{"compound": "the gas-phase reaction Ta(CH3)3Cl2 → Ta(CH3)3Cl + Cl", "method": "optB88-vdW//PBE0-D3(BJ)", "remark": "not checked against measurements", "ΔH_rxn at 298 K [kJ/mol]": 431.2}
{"compound": "the gas-phase reaction Rh(EtCp)(CO)2 → Rh(EtCp)(CO) + CO", "method": "PBE0-D3(BJ)", "remark": "not checked against measurements; a ground state's spin is unsure", "ΔH_rxn at 298 K [kJ/mol]": 236.1, "reaction entropy change, ΔSr, at 298 K and 1 bar [J/(mol K)]": 157}
{"compound": "gas-phase reaction Zn(iPr)2 + HF → Zn(iPr)F + C3H8", "method": "PBE0-D3(BJ)", "remark": "not checked against measurements", "heat of reaction at 298 K (ΔH, negative if exothermic) [kJ/mol]": -120.7, "ΔS(298 K, 1 bar) for the reaction [J/(mol K)]": 14}
{"compound": "gas-phase protolysis MoH2Cp2 + N2H4 → MoH2(NH2NH)Cp + CpH", "method": "ωB97M-V//ωB97X-D3(BJ)", "remark": "this method missed its lab check on transition metals' reaction enthalpies", "heat of reaction ΔH at 298 K [kJ/mol]": 141.6, "ΔrG(100 °C, 1 bar) [kJ/mol]": 130.6, "ΔrG(200 °C, 1 bar) [kJ/mol]": 127.3, "ΔrG(300 °C, 1 bar) [kJ/mol]": 124.0, "ΔrG(400 °C, 1 bar) [kJ/mol]": 120.6}
{"compound": "the gas-phase ligand exchange Nb((CH3)3CN)(N(CH3)2)3 + Al(CH3)3 → Nb((CH3)3CN)(N(CH3)2)2(CH3) + Al(N(CH3)2)(CH3)2", "method": "ωB97M-V//ωB97X-D3(BJ)", "remark": "not checked against measurements", "heat of reaction ΔH at 298 K [kJ/mol]": -3.0, "ΔrG(100 °C, 1 bar) [kJ/mol]": -7.4, "ΔrG(200 °C, 1 bar) [kJ/mol]": -9.2, "ΔrG(300 °C, 1 bar) [kJ/mol]": -11.0, "ΔrG(400 °C, 1 bar) [kJ/mol]": -12.9}
{"compound": "gas-phase reaction TiCp2Cl2 + NH3 → TiCp2Cl(NH2) + HCl", "method": "ωB97M-V//PBE0-D3(BJ)", "remark": "not checked against measurements", "heat of reaction at 298 K (ΔH, negative if exothermic) [kJ/mol]": 81.4, "reaction free energy at 298 K and 1 bar [kJ/mol]": 82, "reaction free energy at 500 K and 1 bar [kJ/mol]": 82, "reaction free energy at 700 K and 1 bar [kJ/mol]": 81}
{"compound": "gas-phase reaction SiH4 + NH3 → SiH3(NH2) + H2", "method": "CCSD(T)//PBE0-D3(BJ)", "heat of reaction at 298 K (ΔH, negative if exothermic) [kJ/mol]": -30.4}
{"compound": "gas-phase reaction SnH3Br → SnH2 + HBr", "method": "CCSD(T)//PBE0-D3(BJ)", "remark": "not checked against measurements", "heat of reaction at 298 K (ΔH, negative if exothermic) [kJ/mol]": 168.7}
{"compound": "gas-phase reaction TiI3 → TiI2 + I", "method": "ωB97M(2)//PBE0-D3(BJ)", "remark": "not checked against measurements", "ΔH_rxn at 298 K [kJ/mol]": 285.0}
{"compound": "gas-phase reaction ScF3 + H2O → ScF2(OH) + HF", "method": "ωB97M(2)//PBE0-D3(BJ)", "remark": "not checked against measurements", "heat of reaction at 298 K (ΔH, negative if exothermic) [kJ/mol]": 49.9}
{"compound": "gas-phase reaction CH3C(O)OH + cyclo[NHSiH2NHSiH2] → CH3C(O)OSiH2NHSiH2NH2", "system": "second reactant: a molecular model of a silazane ring of two Si; surface modeled: silicon nitride", "method": "CCSD(T)//ωB97X-D3(BJ)", "remark": "not checked against measurements; a structure keeps a stray imaginary mode", "heat of reaction ΔH at 298 K [kJ/mol]": -141.1}
{"compound": "gas-phase reaction La(OMe)3 → LaH(OMe)2 + HCHO", "method": "r²SCAN-D4//PBE0-D3(BJ)", "remark": "not checked against measurements", "heat of reaction at 298 K (ΔH, negative if exothermic) [kJ/mol]": 275.7}
{"compound": "gas-phase reaction Ru(dmbd)(CO)3 → Ru(CO)3 + dmbd", "system": "dmbd: 2,3-dimethylbutadiene", "method": "optB88-vdW//PBE0-D3(BJ)", "remark": "not checked against measurements", "ΔH_rxn at 298 K [kJ/mol]": 257.5}
{"compound": "the gas-phase ligand exchange TaCl5 + AlH3 → TaHCl4 + AlH2Cl", "method": "CCSD(T)//ωB97X-D3(BJ)", "remark": "not checked against measurements", "heat of reaction ΔH at 298 K [kJ/mol]": -43.9}
{"compound": "oxidative addition reaction CuCl + SiH4 → CuH(SiH3)Cl in the gas phase", "method": "PBE0-D3(BJ)//ωB97X-D3(BJ)", "remark": "the same calculation in ωB97M-V missed its lab check on transition metals' reaction enthalpies; a species has a lower, rearranged form; a species is a high-lying triplet, not what would really form", "heat of reaction ΔH at 298 K [kJ/mol]": 173.9}
{"compound": "gas-phase formation of SiHI2OCH3 and H2 from SiH2I2 and CH3OH by protonolysis", "method": "r²SCAN-D4//ωB97X-D3(BJ)", "heat of reaction ΔH at 298 K [kJ/mol]": -106.3}